RPBE predicts that LaMnSi2(001) surface [Cmcm] (4.0 Å thick film) has a work function Φ of 3.07 eV.

PBEsol predicts that Zr2NiZnGe2(010) surface [Immm] (3.8 Å thick film) has a work function Φ of 4.04 eV.

PBE+D3(BJ) gives CaBe2Ge2(100) surface [P4/nmm] (6.1 Å thick film) a work function Φ of 4.15 eV.

In experiments on PbS (Fm-3m), the work function is 4.8 eV. LDA predicts that the (110) surface of galena (lead(II) sulfide) [Fm-3m] (10.4 Å thick film) has a work function Φ of 4.50 eV.

LDA gives MgAg(11-20) surface [R-3m] (8.9 Å thick film) a work function Φ of 3.62 eV.

PBEsol gives MgSc2Ga2(100) surface [P4/mbm] (7.2 Å thick film) a work function Φ of 3.71 eV.

PBE predicts that a film with its surfaces parallel to the (111) planes of NiSi2 (nickel disilicide) (roughly 9 Å in thickness, outermost Si sites occupied by V) has a work function Φ of 3.92 eV.

PBE gives NiIr(110) surface [P4/mmm] (15.1 Å thick film) a work function Φ of 5.24 eV.

PBE gives CrB-type calcium monosilicide(001) surface (5.8 Å thick film) a work function Φ of 3.12 eV.

PBEsol gives the (11-20) surface of CoNi [P-6m2] (4.9 Å film) a work function Φ of 4.58 eV.

PBE+D3(BJ) gives a two-dimensional (2D) nanosheet of VSnS3Se [P2_1/m] (layer count 1) (remark: doubtful) a work function Φ of 5.65 eV.

r²SCAN predicts that the (001) surface of RhGe (rhodium germanide) [Pnma] (9.7 Å thick film) has a work function Φ of 4.64 eV.

As measured, Fe (Im-3m) has a work function of 4.81 eV. PBE predicts that ε-iron(10-11) surface (7.5 Å thick film) (remark: doubtful) has a work function Φ of 5.06 eV.

PBEsol gives WRuO4(100) surface [Cmmm] (10.1 Å thick film) a work function Φ of 5.56 eV.

r²SCAN gives ThGaSi(100) surface [I-4m2] (4.2 Å thick film) a work function Φ of 3.62 eV.

PW91 predicts that the (010) surface of BaPb [Cmcm] (6.5 Å film) has a work function Φ of 2.04 eV.